Ba3Au4Ga2 in C2/m
functional: r²SCAN
N(E_F): 0.61 per eV per atom

Na4CaSi2Te6 in C2, No. 5
functional: r²SCAN+rVV10 shifted to the HSE06 gap
RI (long-wavelength limit): 2.45
high-frequency dielectric constant ε_∞: 6.02
refractive index at a wavelength of 589 nm: 2.66
optical anisotropy Δn in the long-wavelength limit: 0.199
birefringence value (Δn) at λ = 589 nm: 0.253
direct absorption edge (α = 1 μm⁻¹): 2.99 eV

Cs2GeI2Cl4 in I4/mmm
functional: r²SCAN+rVV10
in-plane electron effective mass m*_ab: 0.59 mₑ
c-axis electron effective mass: 0.29 mₑ

Ra2CmSbO6 in Fm-3m
functional: r²SCAN
VB1–VB2 splitting in the spin channel of the VBM: 0.16 eV

Y8RuPd2 in C2/m, No. 12, Mössbauer hyperfine parameters of 99Ru
functional: r²SCAN
Ru isomer shift δ (vs. Ru metal): 0.10 mm/s
Ru Mössbauer quadrupole coupling constant e²qQ: -0.37 mm/s
V_zz(Ru): -4.78 ×10²¹ V/m²
(V_xx − V_yy)/V_zz at the Ru site: 0.28

MnNiPtZn in I-4m2
functional: r²SCAN
mean Bader basin volume V_Bader of Mn: 10.3 Å³
mean Bader basin volume V_Bader of Ni: 12.2 Å³
mean Bader basin volume V_Bader of Pt: 19.4 Å³
mean Bader basin volume V_Bader of Zn: 11.0 Å³

Zr3CoSi3 in C2/m, No. 12
functional: r²SCAN
E_form: -0.9 eV per atom

Sc5S2 in C2/c
functional: r²SCAN
compression modulus: 76 GPa

NiRhCu6 in Amm2, No. 38
functional: r²SCAN
Re ε_r at 633 nm wavelength: -13
imaginary part of the dielectric constant at a wavelength of 633 nm: 21

ScAl2Ge2 in P-3m1
functional: r²SCAN
CIELAB lightness L*: 75
colour parameter a*: 2
CIE b*: 0.00
CIELAB chroma: 2

V2NiGa in P4/mmm, No. 123
functional: r²SCAN
logarithmic derivative of the magnetic moment with respect to volume: 3.83
hydrostatic bulk modulus: 155 GPa

L12 YAl3 in Pm-3m
functional: r²SCAN
Im ε_inter at ħω = 3 eV: 20
Im ε_inter at ħω = 5 eV: 9.0